Computed values

## Cr–Lu pair (neutral atoms, isolated), head-on impact, CM-frame energies, lowest electronic state obtained
scalar-relativistic ωB97M-V results
remark: not checked against measurements
minimum approach distance at an energy of 1 eV: 2.039 Å
minimum approach distance at an energy of 3 eV: 1.768 Å
minimum approach distance at an energy of 10 eV: 1.518 Å
minimum approach distance at an energy of 30 eV: 1.288 Å
minimum approach distance at an energy of 100 eV: 1.040 Å
minimum approach distance at an energy of 300 eV: 0.831 Å

## an isolated pair of neutral Ca and Sn atoms, lowest electronic state found, head-on collision, by centre-of-mass energy
scalar-relativistic CCSD(T) results
remark: not checked against measurements
minimum approach distance at an energy of 1000 eV: 0.603 Å
minimum approach distance at an energy of 3000 eV: 0.4107 Å

## an SnS-type monolayer of GeS, at -2% strain along the armchair axis with the other axis held, relaxed from a polar start
DFT-PBEsol results
remark: not checked against measurements
2D normal stress along the armchair axis (tension positive, compression negative): -0.58 N/m
2D normal stress along the zigzag axis (tension positive, compression negative): -0.60 N/m

## vacancy-compensated Sc-doped Pca2₁ Hf0.5Zr0.5O2, Sc on 6.25% of cation sites and vacancies on 1.56% of O sites, (001) epitaxial film, +2% biaxial strain, alloy modeled by one Hf15Zr15Sc2O63 SQS, polarization reversal of 32 formula units along the lowest path found without constraints
DFT-r2SCAN results
remark: not checked against measurements; the path passes a structure below both polar states
polarization switching barrier: 9.0 meV per formula unit

## interfacial W in the Ir(111)/SiO2(0001) coincidence interface (crystalline SiO2, α-quartz structure, O-terminated), lowest-energy site, one solute atom per 0.83 nm², 13:4 surface unit cell match, twist angle 13.9°, SiO2 strain -0.4% and -0.4%
DFT-r2SCAN results
remark: an idealized interface, with no sites tried inside the SiO2; the partner has distorted
r_min(W–O) measured from the solute: 1.89 Å
Bader charge on the W solute atom: 1.81 e
Voronoi volume of the W solute: 13.4 Å³

## bare TiN(100) versus amorphous SiO2 with 4.1 OH per nm², initial uptake of RuO4 after the inhibitor butanethiol (100 Pa; a full layer wherever it stays), precursor at 10 Pa
transition-state theory on optB88-vdW//r2SCAN+rVV10 (no better than guessing on published processes) results
remark: r2SCAN+rVV10 missed its lab check on sticking probabilities; first steps on ideal surfaces, not a film's selectivity; one patch of a glass that a learned potential made; the limits are for a further step that takes 1 s or no time; the slab has a lower form; this approach missed its lab check on selectivity; uptake on TiN(100) is rough
lower limit of log10 of the uptake rate on TiN(100) over that on SiO2 at 150 °C: -2.0
lower limit of log10 of the uptake rate on TiN(100) over that on SiO2 at 250 °C: -1.4
lower limit of log10 of the uptake rate on TiN(100) over that on SiO2 at 350 °C: -1.1
log10(r_TiN(100)/r_SiO2) upper bound (150 °C): 10.1
log10(r_TiN(100)/r_SiO2) upper bound (250 °C): 10.6
log10(r_TiN(100)/r_SiO2) upper bound (350 °C): 11.0

## amorphous SiC:H dielectric whose H atomic fraction is 42% (represented by Si40C44H60), reaction Si-H + H2 → Si-H + H2 of one molecule with one Si-H bond, at one Si–H bond of length 1.5 Å chosen for an energetically low product, with nearest neighbours 1 H and 3 C for the attacked atom and 1 Si for the leaving atom
r2SCAN+rVV10 results
remark: this method missed its lab check on reaction energies; the glass is a bond-switching model; an exchange, so it measures only a rearrangement of the glass
E(reacted glass) + E(gas-phase by-product) − E(pristine glass) − E(gas-phase reactant): 0.00 eV

## Mn–I pair (neutral atoms, isolated), lowest-energy electronic solution found
scalar-relativistic r2SCAN results
energy separation of the two lowest-lying electronic configurations found at an internuclear distance of 1.2 Å: 0.31 eV
energy separation of the two lowest-lying electronic configurations found at an internuclear distance of 1.3 Å: 0.65 eV
energy separation of the two lowest-lying electronic configurations found at an internuclear distance of 1.4 Å: 0.78 eV
energy separation of the two lowest-lying electronic configurations found at an internuclear distance of 1.8 Å: 0.85 eV
energy separation of the two lowest-lying electronic configurations found at an internuclear distance of 2 Å: 0.08 eV
energy separation of the two lowest-lying electronic configurations found at an internuclear distance of 2.2 Å: 0.40 eV

## Ta2O5 (amorphous), reaction Ta-O + H2O → Ta-OH + H-O of one molecule with one Ta-O bond, single reaction site picked for a low TS: breaking bond 1.85 Å, first shell of attacked Ta 5 O, first shell of leaving O 2 Ta, angle at leaving atom 134°
PBE0-D3(BJ) on r2SCAN+rVV10 geometries results
remark: barely checked against measurements; a learned potential made the glass; other bonds change too; probably about 0.2 eV too low, to judge by coupled cluster on molecules; the search is unsure in glasses with a metal; the attacked bond doesn't fully break; a higher saddle may lie on the way
E(TS) − E(free molecule) − E(empty glass): -0.13 eV
energy barrier relative to the most stable pre-reaction complex at the bond: 0.74 eV

## formation of RhH(SiH3)Cl(CO) from RhCl(CO) and SiH4 by gas-phase oxidative addition
PBE0-D3(BJ)//ωB97X-D3(BJ) results
remark: the same calculation in ωB97M-V missed its lab check on activation energies
enthalpy barrier at 298 K with respect to the free reactants on the triplet potential energy surface: 46.9 kJ mol⁻¹

## benzaldehyde adsorbed on amorphous SiO2 with 4.1 OH per nm², coverage 0.69 per nm², reacted: its O on 1 Si, 1 of its C on 1 O, inserted into a surface bond, and in the surface 1 Si-O bond opened
r2SCAN+rVV10 results
remark: this method missed its lab check; one small patch, and a learned potential made the glass; the surface is metastable, as it has a lower form; other products may be lower
E_ads for reactive adsorption from the gas phase (negative if exothermic): -1.40 eV

## SiI3 adsorbed on Si-terminated TiSi(210) (axes b < c < a)
rev-vdW-DF2 results
remark: an adsorbate has partly split; some starts fell apart, so it may be short-lived
nearest-neighbour I_ads–Ti_surf distance: 2.74 Å
shortest adsorbate-surface Si-Si bond length: 2.41 Å
longest I–Si bond in the adsorbed species: 2.97 Å